Simulation summary

Q: What does DFT (PBEsol) give for CuBTeSe (Cc)?
A: The bulk modulus K is 89 GPa.

Task: estimate the PET-OMat-S (machine-learned potential) result for MnRhPtZn (F-43m).
Answer: bulk modulus K 174 GPa

Q: What does DFT (PBEsol) give for Ta2Mo (P4/nmm)?
A: The bulk modulus K is 229 GPa.

Q: What does DFT (PBEsol) give for TiMoAlN (P-6m2)?
A: The bulk modulus K is 182 GPa.

Q: What does hybrid DFT (HSE06) give for Ta2V3Re (R-3m)?
A: The bulk modulus K is 254 GPa.

Q: What does SevenNet-0 (machine-learned potential) give for Ga2CO (I-42d)?
A: The bulk modulus K is 134 GPa.

Task: estimate the DFT (PBEsol) result for HgZn4S5 (I-4m2).
Answer: bulk modulus K 75 GPa

Task: estimate the DFT (PBEsol) result for Sr4ZnCdBi4 (Cm).
Answer: bulk modulus K 30 GPa

Q: What does DFT (PBEsol) give for BaInN (P4/nmm)?
A: The bulk modulus K is 54 GPa.

Task: estimate the PET-OMAD-S (machine-learned potential) result for ScGa2N3 (Imm2).
Answer: bulk modulus K 164 GPa

Task: estimate the PET-OMat-S (machine-learned potential) result for Li2MgZnN2 (R3m).
Answer: bulk modulus K 106 GPa

Task: estimate the PET-OMAD-S (machine-learned potential) result for HfNbVN3 (Cm).
Answer: bulk modulus K 281 GPa